DFT results

* amorphous indium gallium zinc oxide with an atomic ratio of In:Ga:Zn = 5:1:6, O atom (bonded to 2 In and 2 Zn; 3.15 Å from the defect) at interstitial H (charge -1; as H on metal; nearest metals Zn at 1.9 Å, In at 2.0 Å, In at 2.2 Å, Zn at 3.2 Å and Ga at 3.3 Å): HSE06 on r2SCAN geometries (remark: such values missed their lab check; a learned potential made the glass; usually not the lowest form at this charge) ¹⁷O NMR quadrupolar coupling parameter C_Q -2.26 MHz
* reaction PtBr3(g) → PtBr2(g) + Br(g): r2SCAN-D4//ωB97X-D3(BJ) (remark: not checked against measurements) 0 K bond dissociation energy 1.70 eV
* gaseous PMe2(SMe), name: (methanethiolato)dimethylphosphine: binary-encounter-Bethe (BEB) theory on Hartree-Fock orbitals with an ωB97M-V threshold (remark: not checked against measurements) total electron-impact ionization cross section at 10 eV 0.483 Å², total electron-impact ionization cross section at 12 eV 1.37 Å², total electron-impact ionization cross section at 15 eV 3.08 Å², total electron-impact ionization cross section at 20 eV 6.74 Å², total electron-impact ionization cross section at 30 eV 11.8 Å², total electron-impact ionization cross section at 50 eV 15.7 Å²
* ZnSe, Ru in an interstitial position (Ru(i)): r²SCAN (remark: the spin is unsure; a lower state may be missing) unpaired electron number in the q = +2 state 0.0, unpaired electron number in the q = +1 state 1, unpaired electron number in the q = 0 state 2, local magnetic moment on the Ru atom in charge state +1, within its PAW sphere 0.87 μ_B, local magnetic moment on the Ru atom in charge state 0, within its PAW sphere 1.72 μ_B
* ZnO, pair made of a substitutional N impurity at the O site and a Zn monovacancy (N(O)–V(Zn)), charge +1, spin 1, about C1 symmetry, nucleus: Zn with 3 O at 1.93 to 1.96 Å and 1 N at 2.19 Å, 2.19 Å from the atom with the most spin: HSE (remark: the isotropic part lacks core polarization) smallest-magnitude principal value of the ⁶⁷Zn hyperfine tensor 12.9 MHz, ⁶⁷Zn HFC tensor eigenvalue of intermediate magnitude 13.8 MHz, ⁶⁷Zn principal hyperfine coupling constant (largest in magnitude) 20.7 MHz
* amorphous Al2O3 with 7.2 OH per nm², reaction C3H9OSi* + H2 → C3H10OSi + H* at a full inhibitor layer of (dimethylamino)trimethylsilane (bound by SiMe3(NMe2) + H* → SiC3H9* + C2H7N; 2.7 per nm²), 1.11 nm² cell, gas at 10 Pa: transition-state theory on optB88-vdW//r2SCAN+rVV10 (remark: r2SCAN+rVV10 missed its lab check on layers' densities and losses; one patch of a glass that a learned potential made; the slab has a lower form) log10 of the net rate per site in s⁻¹ at 150 °C, ignoring competing reactions -21.4, log10 of the net rate per site in s⁻¹ at 250 °C, ignoring competing reactions -16.8, log10 of the net rate per site in s⁻¹ at 350 °C, ignoring competing reactions -13.7, log10 of the net rate per site in s⁻¹ at 450 °C, ignoring competing reactions -11.5
* a shorted capacitor of polar (Pca21) Hf0.5Zr0.5O2 (001) between W(110) electrodes, 8 cation planes thick, ordered alloy, bcc W strained to fit the film, abrupt single-domain model, polarization counted from cubic fluorite, with 1 O added for each outermost cation at its top interface: PBEsol on r2SCAN+rVV10 geometries (remark: not checked against measurements) interface-averaged electron Schottky barrier in the up-polarized state minus that in the down-polarized state -0.49 eV, ΔE (Pup state minus P_down state) -0.05 J m-2
* interfacial Th in the Ir(111)/N-TiN(111) coincidence interface (N-terminated TiN), 1.02 nm² of interface per solute atom, surface cell ratio 16:13, relative rotation 13.9°, residual TiN strain 0.8% / 0.8%: GGA-PBEsol (remark: the same calculation in r2SCAN missed its lab check; an idealized interface, with no sites tried inside the TiN) Rice-Wang ΔW_sep per solute, solute retained on the cleaved Ir surface (< 0 embrittling) -0.11 eV
* the gas-phase dissociation AlCl3⁻ → AlCl2 + Cl⁻: ωB97M-V//ωB97X-D3(BJ) (remark: not checked against measurements) reaction energy for dissociation at 0 K 2.66 eV
* hydroxylated monoclinic HfO2 (-111) facet with 2.3 terminal OH and 2.3 μ-OH groups per nm², Cl atom (bonded to Si; one of 3 alike) of intact adsorbed Si2Cl6, at a coverage of 0.76/nm²: r2SCAN ΔSCF on r2SCAN+rVV10 geometries (remark: not checked against measurements; partly dissociated, with a bond stretched by over 18%; at best metastable, as a reacted form is lower) ΔEB(Cl 2p3/2) relative to Si-bonded Cl in Si2Cl6 gas -1.94 eV, initial-state part of BE(Cl 2p3/2) − BE(2p3/2 of Si-bonded Cl in Si2Cl6 gas) -1.07 eV, final-state term of ΔBE(Cl 2p3/2) vs. gas-phase Si2Cl6 (reference Cl bonded to Si) -0.87 eV
* OH* → H* + O* on Al/Sc-terminated Al3Sc(111): r2SCAN+rVV10//rev-vdW-DF2 (remark: not checked against measurements) reaction energy with each species adsorbed separately -1.16 eV
* Au, substitutional Fe atom (Fe(Au)): RPBE (remark: the same calculation in PBEsol missed its lab check) one third of the trace of the isotropic elastic dipole tensor, Tr(P)/3 (positive if the defect expands the lattice) -3.1 eV
* TaN [P-6m2], F trapped at a vacancy of N, F next to 6 Ta and 8 N: r²SCAN Bader charge on F -0.83 e, Bader atomic volume of fluorine 8.4 Å³
* atomic N overlayer on the Co-Si co-terminated (110) face of CoSi2, periodic surface cell of 1.21 square nanometres: RPBE//rev-vdW-DF2 (remark: not checked against measurements; the surface itself rearranges; at best metastable in rev-vdW-DF2; may be far too high, as forms that rebuild the surface were set aside) mean reaction energy per adsorbate for forming the adlayer from N2(g), at 10.7 nm⁻² -0.06 eV
* otherwise H-covered Si(001)-2×1 with rebonded SB steps, reaction SiHCl3(g) → SiHCl2* + Cl* (dissociative adsorption) at the two atoms of the upper terrace's last dimer (bare Si and bare Si), 4.73 nm² cell: transition-state theory on r2SCAN+rVV10 (remark: this method missed its lab check on barriers; a bare dimer is flat rather than buckled in some state) log10 of the surface reaction rate constant in s⁻¹, starting from the adsorbed state, at 800 °C 10.4, log10 of the surface reaction rate constant in s⁻¹, starting from the adsorbed state, at 1000 °C 10.5
* β-SiC, Ge in an interstitial position (Ge(i)), in the energetically most favorable arrangement on its migration route: r²SCAN (remark: not checked against measurements) relaxation volume (charge state +4, electron reservoir at the VBM) 12.9 Å³, relaxation volume of the defect with charge +4, electron chemical potential at the CBM 11.1 Å³